Task: estimate the PBEsol result for the band of the Si-H stretch of SiH bonded to three Si (2 modes per cell) at the reacting site before the step SiH3* → SiH* + H2(g) (at two bonded surface atoms (Ge-SiH3 and Ge-H)) on otherwise H-covered Si(110) (1.3 nm² cell) (remark: not checked against measurements).
Answer: infrared intensity (per cell, field normal to the surface) 13 km/mol

Task: estimate the PBEsol result for the band of the rock of CH3 bonded to Si (mixed with the antisymmetric Si-C stretch of CH3 bonded to Si; motion of the slab's own bonds; the 3rd highest in wavenumber of 3 such; 3 modes per cell) at the reacting site after the step O-H* + SiMe3Cl → O-SiMe3* + HCl on a-SiO₂ with 4.1 surface OH sites per nm² (1.5 nm² cell) (remark: not checked against measurements; one small patch, and a learned potential made the glass; the product may have lower forms; less sure, as it couples to atoms that were held; rough, from few k-points).
Answer: infrared intensity (per cell, summed over both in-plane directions) 190 km/mol